Computed values

We ran r²SCAN+rVV10 on one N2 molecule in organosilicate glass (SiCOH) with 25% of the bridging O atoms replaced by CH₂ (Si₃₂C₁₆O₄₈H₃₂ supercell) (at the limiting constriction of one cell, ringed by 9 Si, 3 C and 6 O atoms, centre 0.67 Å from the nearest atom of the unperturbed matrix, nearest contact N–H at 2.25 Å, in the transition state) (remark: the glass is a bond-switching model) and found that its highest harmonic frequency from the guest-only partial Hessian is 2490 cm-1, its 2nd largest harmonic wavenumber of the guest species with the host immobilized is 250 cm-1, its 3rd highest harmonic frequency of the guest (host atoms fixed) is 240 cm-1, its 4th highest harmonic normal-mode frequency of the gas species with the glass network fixed is 190 cm-1 and its 5th highest harmonic normal-mode frequency of the gas species with the glass network fixed is 130 cm-1.

We ran r²SCAN+rVV10 on one CO2 molecule in amorphous silicon oxycarbide with 9% C and no H (modelled as Si42C10O64) (at one cell's bottleneck, in a ring of 6 Si, 2 C and 4 O atoms, centred 1.61 Å from the nearest atom of the undisturbed glass, closest contact O to O 2.32 Å, at the transition state) (remark: the glass is a bond-switching model; for the intact gas, which may also react with the glass) and found that its highest harmonic frequency from the guest-only partial Hessian is 2390 cm-1, its 2nd largest harmonic wavenumber of the guest species with the host immobilized is 1340 cm-1, its 3rd highest harmonic frequency of the guest (host atoms fixed) is 610 cm-1, its 4th highest harmonic normal-mode frequency of the gas species with the glass network fixed is 580 cm-1, its 5th highest harmonic normal-mode frequency of the gas species with the glass network fixed is 350 cm-1 and its 6th highest harmonic normal-mode frequency of the gas species with the glass network fixed is 320 cm-1.

We ran r²SCAN+rVV10 on one CH4 molecule in amorphous SiO2 (at one cell's bottleneck, in a ring of 9 Si and 9 O atoms, centred 2.05 Å from the nearest atom of the undisturbed glass, closest contact H to O 1.96 Å, at the transition state) (remark: a learned potential made the glass) and found that its highest harmonic frequency from the guest-only partial Hessian is 3290 cm-1, its 2nd largest harmonic wavenumber of the guest species with the host immobilized is 3210 cm-1, its 3rd highest harmonic frequency of the guest (host atoms fixed) is 3200 cm-1, its 4th highest harmonic normal-mode frequency of the gas species with the glass network fixed is 3080 cm-1, its 5th highest harmonic normal-mode frequency of the gas species with the glass network fixed is 1600 cm-1 and its 6th highest harmonic normal-mode frequency of the gas species with the glass network fixed is 1560 cm-1.

When one N2 molecule in P-doped silica glass (PSG, atomic P/Si = 1/8, Si₃₂P₄O₇₄ supercell) (energetically preferred site in one glass model, centered 3.21 Å from the nearest atom of the unperturbed network, closest approach N–O at 3.08 Å, guest at rest) is calculated with r²SCAN+rVV10 (remark: the glass is a bond-switching model), the highest harmonic frequency from the guest-only partial Hessian is 2490 cm-1, the 2nd largest harmonic wavenumber of the guest species with the host immobilized is 100 cm-1, the 3rd highest harmonic frequency of the guest (host atoms fixed) is 90 cm-1, the 4th highest harmonic normal-mode frequency of the gas species with the glass network fixed is 70 cm-1, the 5th highest harmonic normal-mode frequency of the gas species with the glass network fixed is 50 cm-1 and the 6th highest harmonic normal-mode frequency of the gas species with the glass network fixed is 40 cm-1.

When one Ar atom in AlN in non-crystalline form (energetically preferred site in one glass model, centered 2.19 Å from the nearest atom of the unperturbed network, closest approach Ar–N at 2.46 Å, guest at rest) is calculated with r²SCAN+rVV10 (remark: a learned potential made the glass), the highest harmonic frequency from the guest-only partial Hessian is 330 cm-1, the 2nd largest harmonic wavenumber of the guest species with the host immobilized is 200 cm-1 and the 3rd highest harmonic frequency of the guest (host atoms fixed) is 170 cm-1.

We ran r²SCAN+rVV10 on one HCl molecule in amorphous organosilicate dielectric (SiCOH) averaging 0.67 methyl groups per silicon atom (simulated as Si₂₇C₁₈O₄₅H₅₄) (at the saddle point of the hop through one cell's limiting aperture, centered 1.64 Å from the closest atom of the undeformed glass, nearest contact H–O 1.78 Å) (remark: the glass is a bond-switching model; what the saddle joins is unconfirmed; one of the path's saddles is unconfirmed, so the barrier may be too low; a lower path may be missing; the top is approximate, as no saddle converged) and found that its highest harmonic frequency from the guest-only partial Hessian is 2530 cm-1, its 2nd largest harmonic wavenumber of the guest species with the host immobilized is 600 cm-1, its 3rd highest harmonic frequency of the guest (host atoms fixed) is 460 cm-1, its 4th highest harmonic normal-mode frequency of the gas species with the glass network fixed is 150 cm-1 and its 5th highest harmonic normal-mode frequency of the gas species with the glass network fixed is 100 cm-1.

When one Cl2 molecule in a-SiOCN containing 11 at.% H (Si₄₀O₄₀N₁₈C₁₀H₁₄ cell) (energetically preferred site in one glass model, centered 3.14 Å from the nearest atom of the unperturbed network, closest approach Cl–H at 2.40 Å, guest at rest) is calculated with r²SCAN+rVV10 (remark: the glass is a bond-switching model; for the intact gas, which may also react with the glass), the highest harmonic frequency from the guest-only partial Hessian is 430 cm-1, the 2nd largest harmonic wavenumber of the guest species with the host immobilized is 140 cm-1, the 3rd highest harmonic frequency of the guest (host atoms fixed) is 130 cm-1, the 4th highest harmonic normal-mode frequency of the gas species with the glass network fixed is 90 cm-1, the 5th highest harmonic normal-mode frequency of the gas species with the glass network fixed is 60 cm-1 and the 6th highest harmonic normal-mode frequency of the gas species with the glass network fixed is 40 cm-1.

When one Cl2 molecule in amorphous Si4O5N2 (at one cell's lowest site, centred 2.55 Å from the nearest atom of the undisturbed glass, closest contact Cl to O 2.80 Å, at rest) is calculated with r²SCAN+rVV10 (remark: a learned potential made the glass; for the intact gas, which may also react with the glass), the highest harmonic frequency from the guest-only partial Hessian is 540 cm-1, the 2nd largest harmonic wavenumber of the guest species with the host immobilized is 180 cm-1, the 3rd highest harmonic frequency of the guest (host atoms fixed) is 160 cm-1, the 4th highest harmonic normal-mode frequency of the gas species with the glass network fixed is 160 cm-1, the 5th highest harmonic normal-mode frequency of the gas species with the glass network fixed is 110 cm-1 and the 6th highest harmonic normal-mode frequency of the gas species with the glass network fixed is 70 cm-1.